Simulation summary

Compound; System; Method; Remark; Internuclear distance of the aluminum-oxygen bond [Å]; Internuclear distance of the aluminum-carbon bond [Å]; Shortest adsorbate–surface Al–O distance [Å]; Maximum Al–O bond distance to the substrate [Å]; Perpendicular height above the outermost heavy atom of the adsorbate-free substrate [Å]
pristine Cu2O(111); "Al atom (in C4H10AlO; bonded to O and C, and to 2 O of the surface) of reacted AlMe2(OiPr) (split into C4H10AlO (on Cu and O) and CH3 (on O)), surface concentration Γ = 0.81 nm⁻²"; r2SCAN+rVV10; "another termination may be more stable; the surface is metastable, as it has a lower form; includes a rearrangement of the slab; other products may be lower"; 1.74; 1.95; 1.81; 1.82; 1.3